formula, space group, functional, remark, result
CaCu2GaS4, "I-42m, #121", r2SCAN, -, elastic stiffness C11 143 GPa; elastic stiffness C12 68.6 GPa; elastic stiffness C13 49.8 GPa; elastic stiffness C33 55.9 GPa; elastic stiffness C44 27.5 GPa; elastic stiffness C66 28.1 GPa
Sc5Rh6Cu, Immm, r2SCAN, -, elastic stiffness C44 63.8 GPa; elastic stiffness C55 57.9 GPa; elastic stiffness C66 62.9 GPa
Ta6W, C2/m, r2SCAN, -, elastic stiffness C46 2.1 GPa
Zr6NS, R32, r2SCAN, -, elastic stiffness C11 200 GPa; elastic stiffness C12 88.9 GPa; elastic stiffness C13 92.0 GPa; elastic stiffness C33 177 GPa; elastic stiffness C44 46.7 GPa; elastic stiffness C14 -11.5 GPa
CoFeAlO4, "P41, #76", r2SCAN+U, -, elastic stiffness C16 0.1 GPa
Ca2GeAs2, "Cmc21, #36", r2SCAN, elastically unstable, elastic stiffness C44 27.5 GPa; elastic stiffness C55 27.8 GPa; elastic stiffness C66 -6.0 GPa
La2Cu2O5, "C2/m, #12", r2SCAN, -, elastic stiffness C11 206 GPa; elastic stiffness C12 99.2 GPa; elastic stiffness C13 111 GPa; elastic stiffness C22 239 GPa; elastic stiffness C23 82.9 GPa; elastic stiffness C33 163 GPa
beta-KBiSe2, -, r2SCAN+rVV10, -, elastic stiffness C11 74.3 GPa; elastic stiffness C12 19.8 GPa; elastic stiffness C13 25.2 GPa; elastic stiffness C33 57.7 GPa; elastic stiffness C44 27.4 GPa; elastic stiffness C14 13.0 GPa
Ag3PtF7, Cm, r2SCAN, -, elastic stiffness C44 11.9 GPa; elastic stiffness C55 17.3 GPa; elastic stiffness C66 13.0 GPa; elastic stiffness C15 10.2 GPa; elastic stiffness C25 -5.3 GPa; elastic stiffness C35 -1.2 GPa
MgBeTe2, "Pmn21, #31", r2SCAN+rVV10, -, elastic stiffness C11 78.7 GPa; elastic stiffness C12 21.5 GPa; elastic stiffness C13 32.0 GPa; elastic stiffness C22 89.0 GPa; elastic stiffness C23 42.7 GPa; elastic stiffness C33 68.2 GPa
C7H13O8N, P1, r2SCAN+rVV10, -, elastic stiffness C45 -5.8 GPa; elastic stiffness C46 -4.8 GPa; elastic stiffness C56 4.7 GPa
Ti2TaNb3, "P-1, #2", r2SCAN, -, elastic stiffness C45 -2.7 GPa; elastic stiffness C46 1.2 GPa; elastic stiffness C56 -7.2 GPa
BiFe(SeO3)3, P212121, r2SCAN+U, -, elastic stiffness C11 64.2 GPa; elastic stiffness C12 41.6 GPa; elastic stiffness C13 35.3 GPa; elastic stiffness C22 88.7 GPa; elastic stiffness C23 20.6 GPa; elastic stiffness C33 61.8 GPa
Co4GeAs3, Pm, r2SCAN, -, elastic stiffness C11 289 GPa; elastic stiffness C12 146 GPa; elastic stiffness C13 108 GPa; elastic stiffness C22 268 GPa; elastic stiffness C23 112 GPa; elastic stiffness C33 255 GPa
La2RuIrGe4, Amm2, r2SCAN, -, elastic stiffness C44 42.3 GPa; elastic stiffness C55 46.1 GPa; elastic stiffness C66 17.0 GPa
SrY2F8, "P4/mmm, #123", r2SCAN, -, elastic stiffness C11 159 GPa; elastic stiffness C12 52.4 GPa; elastic stiffness C13 34.3 GPa; elastic stiffness C33 107 GPa; elastic stiffness C44 30.8 GPa; elastic stiffness C66 44.4 GPa